Calculated properties

ωB97M-V//ωB97X-D3(BJ) gives the gas-phase ion-pair formation e⁻ + IrCp(CO)(N2) → Ir(CO)(N2)⁺ + Cp⁻ + e⁻ (remark: not checked against measurements; far from the other functionals) a 0 K thermochemical threshold energy of 9.73 eV.
PBE0-D3(BJ)//ωB97X-D3(BJ) predicts that the gas-phase dissociative ionization e⁻ + IrCp(C2Me2) → IrCp⁺ + MeC≡CMe + 2 e⁻ (C2Me2: 2-butyne) (remark: not checked against measurements) has a 0 K thermochemical threshold energy of 10.90 eV.